* Ge3SiO8 (C2/m): r2SCAN ΔEf -2.07 eV/atom
* inverse perovskite Ba3GeO (Pnma): r2SCAN ΔEf -1.52 eV/atom
* Tl2SrF4 (I4/mmm): rev-vdW-DF2 ΔEf -2.76 eV/atom
* SnGe3O8 (Cmmm): HSE06 ΔEf -1.66 eV/atom
* bcc SF6 (Im-3m): rev-vdW-DF2 ΔEf -1.78 eV/atom
* NF3·HF (Cm), ISPIN = 1: r2SCAN+rVV10 ΔEf -0.90 eV/atom
* ZnB4N4 (P-3m1): r2SCAN+rVV10 ΔEf -1.22 eV/atom
* Pb3Ge10Te10S3 (R3): r2SCAN+rVV10 ΔEf -0.15 eV/atom
* ZnAl2SnN4 (I-4): r2SCAN ΔEf -0.85 eV/atom
* HgGe2Si20P6H6 (R-3): r2SCAN ΔEf -0.02 eV/atom
* LiGaTi2O6 (C2/m): r2SCAN ΔEf -2.74 eV/atom
* SrPbNdCoTi2O9 (P3c1): r2SCAN+rVV10 ΔEf -2.89 eV/atom
* PbPt3O6 (Cmmm): r2SCAN ΔEf -0.72 eV/atom
* Ni2Mn8N9 (Cmmm): r2SCAN ΔEf -0.46 eV/atom
* Cs2Rb2Mg3Br4Cl6 (Cmce): r2SCAN ΔEf -2.12 eV/atom
* rock-salt LaTe: PBEsol ΔEf -1.60 eV/atom; vs experimental value: formation enthalpy = -279.2 kJ/mol (298 K, Knudsen effusion mass spectrometry)
* Li5Nb5WO18 (P3): r2SCANh ΔEf -2.73 eV/atom
* ZnSc8Ti9N18 (C2/m): r2SCAN ΔEf -1.93 eV/atom
* BeSi2C2 (P3m1): r2SCAN ΔEf 0.08 eV/atom
* CdHfN2 (R-3m): r2SCAN+rVV10 ΔEf -1.03 eV/atom
* NiCuBe2 (Fm-3m): r2SCAN ΔEf -0.26 eV/atom
* Al2O3 (P-3m1): r2SCAN ΔEf -3.25 eV/atom; vs experimental value: Al2O3 (α, R-3c): formation enthalpy = -399 kcal/mol (298 K)
* Re6RuOs (Pmm2): r2SCAN ΔEf -0.06 eV/atom
* TlBi (P-3m1): r2SCAN+rVV10 ΔEf 0.07 eV/atom
* ReN3 (Pmmn): r2SCAN ΔEf 0.47 eV/atom
* Ba6Sn2NBr (P21/c): r2SCAN ΔEf -1.03 eV/atom
* Ta2WMo3 (Amm2): r2SCAN ΔEf -0.17 eV/atom
* Ta2Mo4C3N3 (P-62m): r2SCAN ΔEf -0.61 eV/atom
* GdCo3Ni2 (P6/mmm): r2SCAN ΔEf -0.13 eV/atom
* Bi2O3 (P-421c): r2SCANh ΔEf -1.24 eV/atom; vs experimental value: Bi2O3 (P21/c): formation enthalpy = -577 kJ/mol (298 K)
* Cs9Pt3In5 (P-6m2): r2SCAN ΔEf -0.28 eV/atom
* ThFe4Sb12 (Im-3): r2SCAN ΔEf -0.10 eV/atom